## Cr3NAs [I4/mcm]
TM results
computed band gap: 0.00 eV

## triclinic Sn2CaS5 (110) [P-1], 7.7 Å thick
vdW-DF results
remark: doubtful: it includes the strain energy of another functional's geometry
surface energy γ: 0.22 J/m2